{"formula": "1T-SnSSe", "case": "2D sheet, 3 layers", "xc": "DFT-LDA", "remark": "doubtful", "electron affinity [eV]": 6.32}
{"formula": "wurtzite AlAs", "case": "(11-20) slab, 8.0 Å film", "xc": "PBE0@PBE", "electron affinity [eV]": 3.28, "experiment": "AlAs (F-43m): electron affinity 3.5 eV (300 K)"}
{"formula": "In3Al2P2As3", "sg": "Cm, No. 8", "case": "(010) slab, 4.1 Å film", "xc": "HSE06@PBE", "electron affinity [eV]": 3.38}
{"formula": "Ga4P2AsSb", "sg": "R3m, No. 160", "case": "(11-20) slab, 10.2 Å film", "xc": "HSEsol", "electron affinity [eV]": 4.09}
{"formula": "wurtzite BP", "case": "(11-20) slab, 14.4 Å film", "xc": "PBE+D4", "electron affinity [eV]": 4.48}
{"formula": "Si3H", "case": "2D sheet, with Br for the outermost H", "xc": "DFT (PBEsol)", "electron affinity [eV]": 4.52}
{"formula": "AgCuI2", "sg": "P3m1, No. 156", "case": "(11-20) slab, 8.6 Å film", "xc": "DFT (PBE)", "electron affinity [eV]": 3.05}
{"formula": "Cu2WS2Se2", "sg": "Fmm2, No. 42", "case": "2D sheet, 2 layers", "xc": "PBE+D3(BJ)", "remark": "doubtful", "electron affinity [eV]": 3.87}
{"formula": "BiSbSeTe2", "sg": "R3m, No. 160", "case": "2D sheet, 2 layers", "xc": "PBEsol+D3", "remark": "doubtful", "electron affinity [eV]": 4.23}
{"formula": "Ga2AlSb3", "sg": "C2221", "case": "(110) surface, 17.4 Å film", "xc": "HSE06@PBE", "electron affinity [eV]": 3.92}
{"formula": "YCoO3", "sg": "R-3c, No. 167", "case": "(11-20) slab, 7.9 Å film", "xc": "DFT-LDA", "electron affinity [eV]": 5.39}
{"formula": "yellow TlI", "case": "2D sheet, 2 layers", "xc": "rev-vdW-DF2", "electron affinity [eV]": 2.98, "experiment": "TlI (Cmcm): electron affinity 3 eV"}
{"formula": "RuCuAl", "sg": "F-43m, No. 216", "case": "(110) slab, 4.0 Å film", "xc": "PW91", "electron affinity [eV]": 4.26}
{"formula": "corundum-type In2O3", "case": "(0001) slab, 7.3 Å film", "xc": "HSE06@PBE", "electron affinity [eV]": 4.65, "experiment": "In2O3 (Ia-3): electron affinity 4.5 eV"}
{"formula": "LiCl", "sg": "P6_3mc, No. 186", "case": "(10-10) slab, 13.6 Å film", "xc": "PBE+D3(BJ)", "electron affinity [eV]": 1.79}
{"formula": "AlInGaPSb2", "sg": "C2221", "case": "(110) surface, 17.2 Å film", "xc": "PBE0@PBE", "electron affinity [eV]": 3.12}